When wurtzite Al0.67Sc0.33N with 8.33% B on the cation sublattice ((0001) monodomain film, in-plane biaxial strain -3%, a single quasi-random Al28Sc16B4N48 configuration) is calculated with DFT (LDA) (remark: the same calculation in r2SCAN+rVV10 missed its lab check), the effective d33 of a film clamped by its substrate, along the film normal is 6.38 pm/V.
We ran r²SCAN+rVV10 on wurtzite GaN with 16.7% Lu on the cation sublattice ((0001) monodomain film, in-plane biaxial strain -1%, a single quasi-random Ga40Lu8N48 configuration) (remark: this method missed its lab check) and found that its effective d33 of a film clamped by its substrate, along the film normal is 3.26 pm/V.
When Pca2₁ HfO2 with 3.12% Ba on cation sites, compensated by vacancies on 1.56% of O sites (biaxially strained (-3%) (001) film, one Hf31BaO63 special quasi-random supercell, monodomain state, direction 1 the long axis and direction 3 the polar axis, with P measured from fluorite) is calculated with DFT-r2SCAN (remark: not checked against measurements; functionals disagree widely), the effective d33 of a film clamped by its substrate, along the film normal is -0.96 pm/V.
When the polar Pca2₁ phase of HfO2 with 12.5 cat.% Ce (biaxially strained (+2%) (111) film, one Hf28Ce4O64 special quasi-random supercell, monodomain state, direction 1 the long axis and direction 3 the polar axis, with P measured from fluorite) is calculated with DFT (LDA) (remark: not checked against measurements), the effective d33 of a film clamped by its substrate, along the film normal is -0.52 pm/V.